First-principles data

With r2SCAN meta-GGA, we obtain for an O atom (bonded to 1 In and 2 Ga; to 3 Ga without the defect; 2.56 Å from the defect) at interstitial H (charge -1; as H on metal; nearest metals Ga at 1.5 Å, Zn at 2.3 Å, Ga at 2.5 Å, Ga at 2.9 Å and Zn at 3.0 Å) in InGaZnO4 with an amorphous structure (remark: such values missed their lab check; a learned potential made the glass; the structure isn't a minimum in HSE06; usually not the lowest form at this charge) a ¹⁷O quadrupole coupling C_Q (eQV_zz/h) of 5.49 MHz and an asymmetry η_Q of the quadrupole coupling tensor of 0.72.